Computed values

At the optB88-vdW level, CuZnGa₂ (#63) (-3% biaxial strain in the (010) plane) shows an electronic density of states near the Fermi level (within about 0.2 eV) of 0.260 states/eV per atom. According to PBEsol+SOC, Ba₂Fe₂OSe₂Br₂ (#139) has an electronic density of states near the Fermi level (within about 0.2 eV) of 0.525 states/eV per atom, a max. atomic spin moment m_s of 3.422 Bohr magnetons and a maximum absolute m_orb over all atomic sites of 0.073 Bohr magnetons. At the r2SCAN-L level, MgPt₅Al₄ (#123) shows an electronic density of states near the Fermi level (within about 0.2 eV) of 0.371 states/eV per atom. According to r2SCAN meta-GGA, WPtNi₆ (#123) has an electronic density of states near the Fermi level (within about 0.2 eV) of 0.659 states/eV per atom. At the PBEsol+SOC level, NbCo3Zn2 (P4/mmm) shows an electronic density of states near the Fermi level (within about 0.2 eV) of 0.918 states/eV per atom, a max. atomic spin moment m_s of 0.115 Bohr magnetons and a maximum absolute m_orb over all atomic sites of 0.008 Bohr magnetons. According to GGA-PBEsol, RhAlCu₂ (#25) (-1% biaxial strain in the (001) plane) has an electronic density of states near the Fermi level (within about 0.2 eV) of 0.406 states/eV per atom, an E(ε) − E(0) of 2.421 meV atom⁻¹ and an avg. in-plane stress (+ = tension) of -3.036 GPa. At the DFT-LDA level, merenskyite (PdTe₂) (+3% biaxial strain in the (10-10) plane) shows an electronic density of states near the Fermi level (within about 0.2 eV) of 0.495 states/eV per atom, a mean Fermi velocity ⟨v_F⟩ of 6.320 10⁵ m/s, an E(ε) − E(0) of 13.20 meV atom⁻¹ and an avg. in-plane stress (+ = tension) of 2.933 GPa. At the r2SCAN meta-GGA level, BaCrS₂ (#129) (+3% biaxial strain in the (001) plane, other dimensions held) shows an electronic density of states near the Fermi level (within about 0.2 eV) of 0.164 states/eV per atom, a spin polarisation of the electronic states near the Fermi level of 100 % and a max. atomic spin moment m_s of 3.352 Bohr magnetons. At the GGA-PBEsol level, FePt₄Zn (#123) (-4.5% biaxial strain in the (001) plane) shows an electronic density of states near the Fermi level (within about 0.2 eV) of 0.629 states/eV per atom, a spin polarisation of the electronic states near the Fermi level of -11.14 %, a max. atomic spin moment m_s of 2.829 Bohr magnetons, a magneto-crystalline anisotropy energy per atom (positive values indicate an easy axis) of 0.795 meV atom⁻¹, a magnetocrystalline anisotropy energy density (positive for an easy axis) of 9.368 MJ/m³ and a m_L (most magnetic element) of 0.068 Bohr magnetons. At the DFT-LDA level, MnCoTiSi2 (I-4m2) shows an electronic density of states near the Fermi level (within about 0.2 eV) of 1.031 states/eV per atom, a spin polarisation of the electronic states near the Fermi level of -46.46 %, a G_Hill of 62.74 GPa, an E_VRH of 170.0 GPa, a C11 of 246.1 GPa and a C12 of 161.3 GPa. At the HSE06 hybrid DFT level, Hf3Al (Pm-3n) (on the lattice of Nb3Al) shows an electronic density of states near the Fermi level (within about 0.2 eV) of 0.753 states/eV per atom, a G_Hill of 80.48 GPa, an E_VRH of 213.4 GPa, a C11 of 347.6 GPa, a C12 of 132.2 GPa and a C44 of 66.13 GPa. At the r2SCAN+SOC level, Lu₅CSe₄ (#87) shows an electronic density of states near the Fermi level (within about 0.2 eV) of 0.411 states/eV per atom. According to vdW-DF-C09, Ti5In4 (I4/mmm) (+2.25% shear strain between [100] and [001]) has an electronic density of states near the Fermi level (within about 0.2 eV) of 0.771 states/eV per atom. According to GGA-PBEsol, Ce2O2Cl5 (Cmmm) (-2.25% biaxial strain in the (010) plane) has an electronic density of states near the Fermi level (within about 0.2 eV) of 0.588 states/eV per atom, an E(ε) − E(0) of 11.89 meV atom⁻¹ and an avg. in-plane stress (+ = tension) of -3.572 GPa. At the r2SCAN meta-GGA level, SrHg₂InBi (#12) (+2% biaxial strain in the (010) plane, other dimensions held) (remark: doubtful) shows an electronic density of states near the Fermi level (within about 0.2 eV) of 0.217 states/eV per atom. According to GGA-PBEsol, ordered Y₂Se₀.₅Te₂.₅ (#12) (-2.4% biaxial strain in the (010) plane) has an electronic density of states near the Fermi level (within about 0.2 eV) of 0.180 states/eV per atom, an E(ε) − E(0) of 8.423 meV atom⁻¹ and an avg. in-plane stress (+ = tension) of -1.804 GPa. According to GGA-PBEsol, ordered Ag₃Al₀.₅In₁.₅ (#8) (remark: doubtful) has an electronic density of states near the Fermi level (within about 0.2 eV) of 0.307 states/eV per atom. At the r2SCAN meta-GGA level, Fe₄PtCo₃ (#12) shows an electronic density of states near the Fermi level (within about 0.2 eV) of 0.913 states/eV per atom, a spin polarisation of the electronic states near the Fermi level of -71.74 % and a max. atomic spin moment m_s of 2.923 Bohr magnetons. According to HSE06 hybrid DFT, Zr₃Ti₃Ta₂N₂ (#69) has an electronic density of states near the Fermi level (within about 0.2 eV) of 0.486 states/eV per atom. At the GGA-PBEsol level, Co4Pd3Ni (Immm) shows an electronic density of states near the Fermi level (within about 0.2 eV) of 1.050 states/eV per atom, a spin polarisation of the electronic states near the Fermi level of -75.52 % and a max. atomic spin moment m_s of 1.859 Bohr magnetons. At the HSE06 hybrid DFT level, Sc₅AgAu₄ (#123) (remark: doubtful) shows an electronic density of states near the Fermi level (within about 0.2 eV) of 0.463 states/eV per atom. According to DFT-LDA, Cu3Se2 (R32) (+1.2% biaxial strain in the (0001) plane) has an electronic density of states near the Fermi level (within about 0.2 eV) of 0.801 states/eV per atom. At the SG4 level, Al₃Sb₂Se (#71) shows an electronic density of states near the Fermi level (within about 0.2 eV) of 0.274 states/eV per atom. At the revTPSS level, Bi2RuAlO6 (R-3) shows an electronic density of states near the Fermi level (within about 0.2 eV) of 0.421 states/eV per atom, a spin polarisation of the electronic states near the Fermi level of -95.49 % and a max. atomic spin moment m_s of 0.721 Bohr magnetons. At the HSE06 hybrid DFT level, PbGeSi (#164) (-1.2% biaxial strain in the (0001) plane) shows an electronic density of states near the Fermi level (within about 0.2 eV) of 0.298 states/eV per atom and an avg. in-plane stress (+ = tension) of -0.815 GPa. According to GGA-PBEsol, Ta₈Hg (#139) (+1.6% uniaxial strain along [110]) has an electronic density of states near the Fermi level (within about 0.2 eV) of 0.841 states/eV per atom, an E(ε) − E(0) of 2.820 meV atom⁻¹ and a σ_uniaxial (tensile > 0) of 3.234 GPa. According to rev-vdW-DF2, ordered ScSn₀.₇₅Ge₀.₂₅ (#25) (-3% uniaxial strain along [001]) has an electronic density of states near the Fermi level (within about 0.2 eV) of 0.613 states/eV per atom. At the rMS-RPBEl level, Fe₆GaTl (#123) shows an electronic density of states near the Fermi level (within about 0.2 eV) of 0.427 states/eV per atom, a spin polarisation of the electronic states near the Fermi level of -56.79 % and a max. atomic spin moment m_s of 2.537 Bohr magnetons. At the WC level, Fe₃Ir (#194) (+3% biaxial strain in the (0001) plane) shows an electronic density of states near the Fermi level (within about 0.2 eV) of 1.321 states/eV per atom. At the GGA-PBEsol level, WPd4 (I4/m) shows an electronic density of states near the Fermi level (within about 0.2 eV) of 0.738 states/eV per atom, a G_Hill of 96.32 GPa, an E_VRH of 255.5 GPa, a C11 of 347.3 GPa, a C12 of 174.7 GPa and a C13 of 207.5 GPa. At the GGA-PBEsol level, MoRuIrO6 (P3m1) (-3.6% biaxial strain in the (0001) plane, other dimensions held) shows an electronic density of states near the Fermi level (within about 0.2 eV) of 0.407 states/eV per atom, a spin polarisation of the electronic states near the Fermi level of -29.78 %, a max. atomic spin moment m_s of 0.979 Bohr magnetons, an E(ε) − E(0) of 61.26 meV atom⁻¹ and an avg. in-plane stress (+ = tension) of -29.47 GPa. At the GGA-PBEsol level, Ba₂PdNiSb₂ (#187) (+1.2% biaxial strain in the (0001) plane) shows an electronic density of states near the Fermi level (within about 0.2 eV) of 0.933 states/eV per atom, a spin polarisation of the electronic states near the Fermi level of -15.57 %, a max. atomic spin moment m_s of 0.243 Bohr magnetons, an E(ε) − E(0) of 3.580 meV atom⁻¹ and an avg. in-plane stress (+ = tension) of 1.638 GPa.